Simulation summary

Q: What does r2SCAN+rVV10 give for cubic aluminum antimonide (-4.5% biaxial strain in the (001) plane)?
A: The conduction-band effective mass is 0.30 m0.
In experiments on unstrained AlSb (zincblende, F-43m), the electron mass is 0.39 m_e (X minimum).

Q: What does HSE give for Ge5Si3Sn2 (space group I-4m2, no. 119) (-2.4% biaxial strain in the (001) plane) (remark: doubtful: the step to a band edge, which was taken from another method's bands, may not hold here)?
A: The computed band gap is 0.67 eV.